DFT results

HSE run on PbS2Se2Sn2Zn (P2/m, No. 10) (remark: doubtful: the cell and its end members may not have kept one structure) finished: excess enthalpy over a mechanical mixture of P2/m PbSnSSe and P2/m ZnSnSSe = 51.53 meV/atom